Computed values

Task: estimate the r2SCAN+rVV10 result for K9HC13O(OH)8 (P-1, triclinic).
Answer: crystal density 2.19 g/cm3, energy relative to competing phases 49 meV atom⁻¹ and cohesive energy E_c 4.83 eV atom⁻¹

Task: estimate the r2SCAN meta-GGA result for V6CN (P-1, triclinic).
Answer: crystal density 6.03 g/cm3, cohesive energy E_c 5.64 eV atom⁻¹ and DOS at the Fermi level 0.497 per eV per atom

Q: What does r2SCAN+U give for Fe4O5 (Cmcm, orthorhombic)?
A: The crystal density is 5.57 g/cm3 and the energy relative to competing phases is 61 meV atom⁻¹.

Q: What does r2SCAN meta-GGA give for BaZr2GeO (P4/nmm, tetragonal)?
A: The crystal density is 6.50 g/cm3, the energy relative to competing phases is 194 meV atom⁻¹, the cohesive energy E_c is 5.50 eV atom⁻¹ and the DOS at the Fermi level is 0.63 per eV per atom.

Q: What does DFT (PBEsol) give for BaB4N5H (Pnma, orthorhombic)?
A: The crystal density is 2.97 g/cm3.

Q: What does r2SCAN meta-GGA give for LaPtSb (F-43m)?
A: The crystal density is 9.47 g/cm3, the energy relative to competing phases is 43 meV atom⁻¹ and the cohesive energy E_c is 5.35 eV atom⁻¹.

Task: estimate the r2SCAN meta-GGA result for LuB2C2 (P4/mbm).
Answer: crystal density 7.57 g/cm3, energy relative to competing phases 30 meV atom⁻¹, cohesive energy E_c 6.87 eV atom⁻¹ and DOS at the Fermi level 0.15 per eV per atom

Task: estimate the r2SCAN meta-GGA result for AgBi2Te4 (R-3m, rhombohedral).
Answer: crystal density 7.66 g/cm3, energy relative to competing phases 51 meV atom⁻¹, cohesive energy E_c 2.52 eV atom⁻¹ and DOS at the Fermi level 0.74 per eV per atom

Task: estimate the r2SCAN meta-GGA result for Ba2Zr10Sb2N5 (I-4m2, tetragonal).
Answer: crystal density 6.42 g/cm3, energy relative to competing phases 69 meV atom⁻¹, cohesive energy E_c 6.05 eV atom⁻¹ and DOS at the Fermi level 0.45 per eV per atom

Task: estimate the r2SCAN meta-GGA result for MgNi18Pt33Ag8 (P-3m1).
Answer: crystal density 16.11 g/cm3, cohesive energy E_c 5.06 eV atom⁻¹ and DOS at the Fermi level 0.585 per eV per atom

Q: What does r2SCAN meta-GGA give for KSr7Ir4Ta4O24 (P-1, triclinic)?
A: The crystal density is 8.34 g/cm3, the energy relative to competing phases is 12 meV atom⁻¹, the cohesive energy E_c is 6.16 eV atom⁻¹ and the DOS at the Fermi level is 0.28 per eV per atom.

Task: estimate the r2SCAN meta-GGA result for Hf5TiC6 (P-3m1, trigonal).
Answer: crystal density 11.56 g/cm3, energy relative to competing phases 24 meV atom⁻¹, cohesive energy E_c 7.89 eV atom⁻¹ and DOS at the Fermi level 0.12 per eV per atom

Task: estimate the r2SCAN meta-GGA result for BaYS2 (R-3m, rhombohedral).
Answer: crystal density 4.65 g/cm3, energy relative to competing phases 15 meV atom⁻¹, cohesive energy E_c 5.35 eV atom⁻¹ and DOS at the Fermi level 0.37 per eV per atom

Q: What does r2SCAN meta-GGA give for Sr2NiO4 (Cmce, orthorhombic)?
A: The crystal density is 5.59 g/cm3, the cohesive energy E_c is 4.99 eV atom⁻¹ and the DOS at the Fermi level is 0.345 per eV per atom.

Q: What does r2SCAN meta-GGA give for Hf5Hg3N3 (P63mc)?
A: The crystal density is 14.45 g/cm3, the energy relative to competing phases is 41 meV atom⁻¹, the cohesive energy E_c is 5.41 eV atom⁻¹ and the DOS at the Fermi level is 0.49 per eV per atom.

Q: What does r2SCAN+rVV10 give for Sc2Ge3Cl12 (P31m, trigonal)?
A: The crystal density is 2.70 g/cm3, the energy relative to competing phases is 48 meV atom⁻¹ and the cohesive energy E_c is 3.78 eV atom⁻¹.

Task: estimate the r2SCAN meta-GGA result for Ti2NbIn2N2 (R3m, rhombohedral).
Answer: crystal density 7.36 g/cm3, energy relative to competing phases 116 meV atom⁻¹, cohesive energy E_c 5.36 eV atom⁻¹ and DOS at the Fermi level 0.38 per eV per atom

Q: What does r2SCAN meta-GGA give for LiAgGa2O4 (P63/mmc, hexagonal)?
A: The crystal density is 6.38 g/cm3, the energy relative to competing phases is 21 meV atom⁻¹ and the cohesive energy E_c is 4.48 eV atom⁻¹.

Q: What does r2SCAN meta-GGA give for Sr4GeO6 (R-3c)?
A: The crystal density is 5.39 g/cm3, the energy relative to competing phases is 91 meV atom⁻¹ and the cohesive energy E_c is 5.29 eV atom⁻¹.

Task: estimate the r2SCAN meta-GGA result for Sc5Ti4N6 (P-1, triclinic).
Answer: crystal density 4.32 g/cm3, cohesive energy E_c 6.20 eV atom⁻¹ and DOS at the Fermi level 0.428 per eV per atom

Q: What does DFT (PBEsol) give for iron monosilicide (Pm-3m, cubic)?
A: The crystal density is 6.84 g/cm3, the energy relative to competing phases is 8 meV atom⁻¹ and the DOS at the Fermi level is 0.23 per eV per atom.
Experimentally, FeSi (P213) has a density of 6.1 g/cm³ (300 K).

Q: What does r2SCAN meta-GGA give for RhAuPb2 (P-3m1, trigonal)?
A: The crystal density is 13.05 g/cm3, the energy relative to competing phases is 31 meV atom⁻¹, the cohesive energy E_c is 3.73 eV atom⁻¹ and the DOS at the Fermi level is 0.57 per eV per atom.

Task: estimate the r2SCAN meta-GGA result for WB2 (R-3m).
Answer: crystal density 11.92 g/cm3, energy relative to competing phases 18 meV atom⁻¹, cohesive energy E_c 7.13 eV atom⁻¹ and DOS at the Fermi level 0.11 per eV per atom
Measurements on WB2 (phase not stated) find a density of 13 g/cm³.

Q: What does r2SCAN meta-GGA give for Al4AsP3 (P63mc, hexagonal)?
A: The crystal density is 2.71 g/cm3, the energy relative to competing phases is 9 meV atom⁻¹ and the cohesive energy E_c is 4.13 eV atom⁻¹.

Task: estimate the r2SCAN+rVV10 result for Y2MgHfTe6 (P-31m, trigonal).
Answer: crystal density 6.01 g/cm3 and cohesive energy E_c 4.51 eV atom⁻¹

Q: What does r2SCAN meta-GGA give for Ta5Os8Ir27 (P-6m2, hexagonal)?
A: The crystal density is 21.80 g/cm3, the energy relative to competing phases is 79 meV atom⁻¹, the cohesive energy E_c is 7.73 eV atom⁻¹ and the DOS at the Fermi level is 0.57 per eV per atom.

Task: estimate the r2SCAN+rVV10 result for PbSnP4N8 (Pc, monoclinic).
Answer: crystal density 5.17 g/cm3, energy relative to competing phases -2 meV atom⁻¹ and cohesive energy E_c 4.74 eV atom⁻¹

Q: What does r2SCAN meta-GGA give for Bi3Ni3O11 (Pn-3)?
A: The crystal density is 8.95 g/cm3, the energy relative to competing phases is -3 meV atom⁻¹ and the cohesive energy E_c is 4.12 eV atom⁻¹.

Task: estimate the r2SCAN+rVV10 result for KCuZrSe3 (Cmcm, orthorhombic).
Answer: crystal density 5.03 g/cm3, energy relative to competing phases -56 meV atom⁻¹ and cohesive energy E_c 4.50 eV atom⁻¹

Q: What does r2SCAN meta-GGA give for Y3Cu5 (P-62m, hexagonal)?
A: The crystal density is 6.18 g/cm3, the energy relative to competing phases is 82 meV atom⁻¹, the cohesive energy E_c is 4.14 eV atom⁻¹ and the DOS at the Fermi level is 0.56 per eV per atom.

Task: estimate the r2SCAN+U result for CeFeO3 (Pnma, orthorhombic).
Answer: crystal density 6.77 g/cm3 and energy relative to competing phases 51 meV atom⁻¹
In the lab, it shows a density of 6.827 g/cm³ (perovskite, from unit-cell volume).

Q: What does r2SCAN meta-GGA give for Pt8AlSnGe6 (Pm, monoclinic)?
A: The crystal density is 13.31 g/cm3, the energy relative to competing phases is 21 meV atom⁻¹, the cohesive energy E_c is 5.27 eV atom⁻¹ and the DOS at the Fermi level is 0.23 per eV per atom.